{"formula": "Li2PbPaCl8", "sg": "P-1, no. 2", "xc": "r2SCAN+rVV10", "magnetisation μ0M [T]": 0.035}
{"formula": "Na3LiMn2O6", "sg": "C2/m", "xc": "r2SCAN + spin-orbit coupling", "magnetocrystalline anisotropy constant [MJ/m³]": 0.049, "E_MCA [meV per magnetic atom]": 0.018, "spin-only magnetisation [T]": 0.60}
{"formula": "Cr2MnCo", "sg": "Pmmm, no. 47", "xc": "r²SCAN", "abs. cross section per particle volume (small sphere in water, 400–700 nm) [μm²/μm³]": 8.1, "abs. cross section per particle volume (small sphere in water, 700–1350 nm) [μm²/μm³]": 3.7}
{"formula": "Ca8RhBi2", "sg": "C2/m, no. 12", "xc": "r²SCAN", "volume per atom [Å³ per atom]": 32}
{"formula": "Ti5Sb3", "sg": "P6_3/mcm, no. 193", "xc": "r²SCAN", "DOS at EF [per eV per atom]": 0.69}
{"formula": "SrPtZnGa", "sg": "R3m", "xc": "r²SCAN", "resistivity × MFP, worst axis [×10⁻¹⁶ Ω m²]": 42.2}
{"formula": "PbZr2O2", "sg": "I4/mmm, no. 139", "xc": "r²SCAN", "unscreened Drude ħω_p [eV]": 4.07, "smallest principal Drude plasma energy ħω_p [eV]": 1.48, "lowest plasmon energy [eV]": 14.68, "solar absorptance of an opaque sample [%]": 53, "fraction of daylight transmitted by a 10-nm-thick film [%]": 39, "spectral width of the indefinite-permittivity range [eV]": 0.28}
{"formula": "CaCu3Al5", "sg": "Cmcm, no. 63", "xc": "r²SCAN", "nearest-neighbour bond length d(Cu–Al) [angstrom]": 2.39, "nearest-neighbour bond length d(Ca–Cu) [angstrom]": 3.29}
{"formula": "Ba6Ag2Zn", "sg": "Immm, no. 71", "xc": "r²SCAN", "volume per atom [Å³ per atom]": 44}
{"formula": "perovskite BiInO3", "sg": "Pna2_1, no. 33", "xc": "r2SCAN shifted to the HSE06 gap + spin-orbit coupling", "refractive index for 589 nm light polarised parallel to the a-axis": 2.43, "nb(589 nm)": 2.46, "real part of the refractive index for E ∥ c at 589 nm": 2.36}
{"formula": "FeRu2(CO)6Cl6·3H2O", "sg": "P-1", "xc": "r2SCAN+U+rVV10", "formation energy from the elements [eV per atom]": -1.0}
{"formula": "Ba2DyAg5S6", "sg": "C2/m, no. 12", "xc": "r²SCAN", "hole effective mass along the b axis [m_0]": 0.60, "effective mass of holes in a direction inclined at 24° to [10−1] [m_0]": 1.3, "effective mass of holes in a direction inclined at 11° to [101] [m_0]": 2.5}
{"formula": "FrAlSe2", "sg": "C2/c, no. 15", "xc": "r2SCAN+rVV10", "ΔE_hull [meV per atom]": 0.0, "theoretical density [g/cm³]": 4.91, "SOC-corrected formation energy [eV per atom]": -1.358}
{"formula": "RbK2Np3S8", "sg": "Cm, no. 8", "xc": "r2SCAN+rVV10", "effective mass of electrons [m_0]": 4.10}
{"formula": "RbNaMo3O10", "sg": "Pnma, no. 62", "xc": "r2SCAN shifted to the HSE06 gap", "threshold energy for direct absorption of 1 per micrometer [eV]": 4.48, "computed energy difference ΔE (absorption onset minus band gap) [eV]": 0.18, "threshold energy for direct absorption of 10 per micrometer [eV]": 4.65, "α at 589 nm (direct transitions only) [per μm]": 0.00, "ideal solar cell efficiency for a 0.5 μm thick absorber with direct absorption only [%]": 0.0}
{"formula": "Rh2IrAl8", "sg": "Cm", "xc": "r²SCAN", "unscreened Drude ħω_p [eV]": 4.34, "smallest principal Drude plasma energy ħω_p [eV]": 3.09, "lowest plasmon energy [eV]": 18.45, "solar absorptance of an opaque sample [%]": 44, "fraction of daylight transmitted by a 10-nm-thick film [%]": 28, "spectral width of the indefinite-permittivity range [eV]": 0.00}
{"formula": "FrTl5F6", "sg": "C2/m, no. 12", "xc": "r²SCAN", "nearest-neighbour bond length d(Tl–F) [angstrom]": 2.52, "nearest-neighbour bond length d(Fr–F) [angstrom]": 2.96}
{"formula": "ZrNb3S6", "sg": "P6322", "xc": "HSE06", "maximum absolute local magnetic moment on Zr (atomic-sphere integration) [μ_B]": 0.47}
{"formula": "Na2C6O4Br2·4H2O", "sg": "P-1, no. 2", "xc": "r2SCAN+rVV10", "bulk modulus [GPa]": 27}
{"formula": "CaWO4", "sg": "Cmc2_1, no. 36", "xc": "r²SCAN", "theoretical density [g/cm³]": 6.20, "expt.": "CaWO4 (scheelite, I41/a): density = 6.06 g/cm³ (298 K)"}
{"formula": "SrAgGa", "sg": "Pnma, no. 62", "xc": "r²SCAN", "unscreened Drude ħω_p [eV]": 3.35, "smallest principal Drude plasma energy ħω_p [eV]": 2.88, "lowest plasmon energy [eV]": 3.31, "width of the transparency window above the plasmon [eV]": 0.00, "negative of the ratio of the real to the imaginary part of the permittivity at 633 nm": 0.07, "solar absorptance of an opaque sample [%]": 38}
{"formula": "Rb5GeP3", "sg": "Pnma", "xc": "r2SCAN+rVV10", "mean Bader basin volume V_Bader of Rb [Å³]": 28.8, "mean Bader basin volume V_Bader of Ge [Å³]": 20.9, "mean Bader basin volume V_Bader of P [Å³]": 41.9}
{"formula": "Ti5Rh3", "sg": "Im-3m, no. 229", "xc": "r²SCAN", "volume per atom [Å³ per atom]": 15}
{"formula": "Ba2Pd6GeTe", "sg": "C2/m, no. 12", "xc": "r²SCAN", "computed band gap with SOC [eV]": 0.00}
{"formula": "Hf3Rh4Ag", "sg": "R-3m, no. 166", "xc": "r²SCAN", "R at λ = 450 nm [%]": 43, "R at λ = 550 nm [%]": 40, "R at λ = 633 nm [%]": 44, "R at λ = 650 nm [%]": 46}
{"formula": "SrNiIrSi2", "sg": "I-4m2", "xc": "r²SCAN", "Sr 4d contribution to N(EF) in states per eV per Sr atom": 0.38, "Ni 3d contribution to N(EF) in states per eV per Ni atom": 0.60, "Ir 5d contribution to N(EF) in states per eV per Ir atom": 0.49, "Si 3p contribution to N(EF) in states per eV per Si atom": 0.31}
{"formula": "Cs2MgCd2Te4", "sg": "C2/m", "xc": "r2SCAN+rVV10 shifted to the HSE06 gap", "index of refraction at 589 nm almost perpendicular to the ab-plane": 2.60, "nb(589 nm)": 2.67, "n (λ = 589 nm, E at 3° to a)": 2.77}
{"formula": "Mo6Ga31", "sg": "P-1, no. 2", "xc": "r²SCAN", "formation energy from the elements [eV per atom]": -0.1}
{"formula": "LiBaPd2Ge2", "sg": "P-3m1, no. 164", "xc": "r²SCAN", "volume per atom [Å³ per atom]": 21}
{"formula": "LaPtP", "sg": "P63/mmc", "xc": "r²SCAN", "volume per atom [Å³ per atom]": 21}
{"formula": "C15H12ClN5O", "sg": "P2_1, no. 4", "xc": "r2SCAN+rVV10", "effective mass of electrons [m_0]": 4.00}
{"formula": "NbMo2Si6", "sg": "C222, no. 21", "xc": "r²SCAN", "unscreened Drude ħω_p [eV]": 2.66, "smallest principal Drude plasma energy ħω_p [eV]": 2.05, "lowest plasmon energy [eV]": 21.44, "solar absorptance of an opaque sample [%]": 51, "fraction of daylight transmitted by a 10-nm-thick film [%]": 16, "spectral width of the indefinite-permittivity range [eV]": 0.14}